First-principles data

CHCCC on Ru(101̄5)
functional: rev-vdW-DF2
net charge of the adsorbed species by Bader analysis: -1.09 e
work function shift on adsorption at 1 adsorbate per 1.35 nm²: -0.09 eV
wavenumber of the stiffest harmonic adsorbate mode: 3016 cm⁻¹

bare Co(0001) surface, ordered monolayer of the phosphonic acid C11H23O3P (R-PO(OH)2 → RPO3H* + ½ H2, R = undec-10-enyl), 3.17 molecules per nm², 1 per cell
functional: r²SCAN+rVV10 on rev-vdW-DF2 geometries
remark: not checked against measurements
reaction energy per molecule relative to the uncoated surface and gas-phase molecules (negative = favorable): -2.61 eV
φ (uncoated substrate): 5.11 eV

4H-SiC, carbon-site zinc, 4H polytype, hexagonal (h) C site, neutral, 2 unpaired electrons, 1e20 defects/cm³, averaged over directions
functional: r²SCAN + T-matrix and Boltzmann transport
remark: this method missed its lab check; leaves out scattering by the defect's spin or reorientation; may not be converged in the phonon mesh
LTC at 300 K with the defect modelled solely by its mass difference ΔM: 215 W/m-K
lattice thermal conductivity κL at 300 K including only the force-constant perturbation of the defect: 152 W/m-K

polar orthorhombic (Pca21) ZrO2 with Gd on 6.25% of the cation sites and compensating vacancies on 1.56% of the O sites, (001) film at -1% biaxial strain, one quasi-random Zr30Gd2O63 cell, uniform polarization reversal through the tetragonal structure
functional: HSE06 on r²SCAN+rVV10 geometries
remark: 4f levels left out
calculated band-gap energy (at the transition state): 5.29 eV

non-crystalline In–Ga–Zn oxide with [In]:[Ga]:[Zn] = 4:2:3, In atom (with a share of the trapped electrons; neighbours O at 2.07, 2.09, 2.13 and 2.61 Å; nearest metal In at 2.75 Å; 3.02 Å from the defect) at interstitial H (charge -1; as a hydroxyl; nearest metals In at 2.6 Å, In at 2.7 Å, In at 3.0 Å, Zn at 3.0 Å and In at 3.2 Å)
functional: r2SCAN
remark: such values missed their lab check, which had only other elements; a learned potential made the glass; metals trap two of the electrons, and in HSE06 such forms are almost never as stable as charge +1; the sign means little, as η is near 1
¹¹⁵In NMR quadrupolar coupling parameter C_Q: -183 MHz
EFG asymmetry parameter η: 0.97

gaseous AlMe(OH)2, name: dihydroxo(methyl)aluminium
functional: r²SCAN-D4//ωB97X-D3(BJ)
remark: not checked against measurements
VIE: 10.38 eV
IE_ad: 9.52 eV

anatase TiO₂:Sc (4 Sc replacing Ti, 2 O vacancies, 8-formula-unit cell), lowest arrangement found, stress-free, space group C2/m, the ideal anatase cell's axes a ≤ b, single domain at 0 K and fixed strain
functional: PBEsol
remark: the same calculation in r2SCAN+rVV10 missed its lab check; the anatase cell is partly reconstructed
avg. static dielectric constant κ: 16.1
static κ along the a axis: 13.7
b-axis static dielectric constant: 16.8
static k value in the c direction: 18.0

Al₀.₈₃Sc₀.₁₇N (wurtzite), In content 8.33% of cation sites, stress-free, one quasi-random Al36Sc8In4N48 cell
functional: r²SCAN+rVV10
Al effective coordination number: 4.0
average first-shell bond length of Al: 1.903 angstrom
In effective coordination number: 4.0
average first-shell bond length of In: 2.115 angstrom
Sc effective coordination number: 4.0
average first-shell bond length of Sc: 2.070 angstrom

wurtzite Zn0.67Mg0.33O with Hf on 2.08% of the cation sites and compensating vacancies on 2.08% of the cation sites, stress-free, one quasi-random Zn30Mg16HfO48 cell
functional: r²SCAN+rVV10
unit-cell volume per cation site: 23.45 Å^3
c/a: 1.554
average internal structural parameter u: 0.3989

cyclo[CH2CH2CH2CH2CH2CH2] adsorbed on Rh(211)
functional: detailed balance with unit sticking on r²SCAN+rVV10//rev-vdW-DF2
remark: the same calculation in rev-vdW-DF2 missed its lab check on binding energies; the slab's lower magnetic state isn't used
log10 of the thermal desorption rate constant k_des in s⁻¹ at 200 °C: 4.8
log10 of the thermal desorption rate constant k_des in s⁻¹ at 300 °C: 6.7
log10 of the thermal desorption rate constant k_des in s⁻¹ at 400 °C: 7.9

a free-standing (-101) film of 8 cation layers cut from monoclinic (P21/c) ZrO2, with 1 × (O replaced by 2 Cl) on each face per 35 Å² cell
functional: r²SCAN+rVV10
remark: not checked against measurements
interlayer relaxation between cation layers 1 and 2 relative to the bulk (numbered from the surface, averaged over both faces): -5.1 %
interlayer relaxation between cation layers 2 and 3 relative to the bulk (numbered from the surface, averaged over both faces): 4.1 %
interlayer relaxation between cation layers 3 and 4 relative to the bulk (numbered from the surface, averaged over both faces): 0.2 %
interlayer relaxation between cation layers 4 and 5 relative to the bulk (numbered from the surface, averaged over both faces): 0.5 %

Al surface vacancy on CsCl-structured NiAl(211) with mixed Al–Ni termination, ideal cut
functional: r2SCAN
remark: not checked against measurements; a lower path may exist
attempt frequency ν0 (Vineyard) across [011̄]: 37 THz
magnitude of the imaginary mode frequency at the saddle point for the hop across [011̄]: 2.1 THz

Mg and Hf co-doped wurtzite AlN (8.33% and 8.33% of cation sites, respectively), (0001) film at -1% biaxial strain, one quasi-random Al40Mg4Hf4N48 cell
functional: HSE06 on r²SCAN+rVV10 geometries
remark: this method missed its lab check
calculated band-gap energy (counting any defect levels): 3.97 eV

m-HfO₂(001) surface hydroxylated with 7.6 bridge-bonded OH per nm², reaction O-H* + Hf(NEtMe)4 → O-Hf(NEtMe)3* + HNEtMe (first ligand exchange), 1.06 nm² cell
functional: RPBE//r²SCAN+rVV10
remark: r2SCAN+rVV10 missed its lab check on barriers; no saddle was found; the barrier from the intact adsorbed state is unknown
effective energy barrier including the desorption step (largest climb from any state to any later state): 1.30 eV

gas-phase reaction Si(CH3)3(N(CH3)2) + SiH(OSiH3)3 → Si(CH3)3(Si(OSiH3)3) + HN(CH3)2, second reactant: a molecular model of a hydride; surface modeled: silica
functional: ωB97M-V//ωB97X-D3(BJ)
ratio of the Eckart tunneling-corrected to the uncorrected rate constant for the highest TS at 100 °C: 1
ratio of the Eckart tunneling-corrected to the uncorrected rate constant for the highest TS at 200 °C: 1
ratio of the Eckart tunneling-corrected to the uncorrected rate constant for the highest TS at 300 °C: 1
ratio of the Eckart tunneling-corrected to the uncorrected rate constant for the highest TS at 400 °C: 1

the aqueous cleavage of the Ge-O bond of GeCl3-OGeH3 (a cluster model of GeO2) by HF2⁻, 3 further explicit waters, etchant at 1 mol/L, an alternative to the lowest path found, associative path
functional: ωB97M-V/SMD//B3LYP-D4
remark: this method missed its lab check; rough, as a constrained structure stands in for a saddle
Gibbs free energy barrier at 25 °C (largest rise from the reactants or any preceding minimum): 43.2 kJ mol⁻¹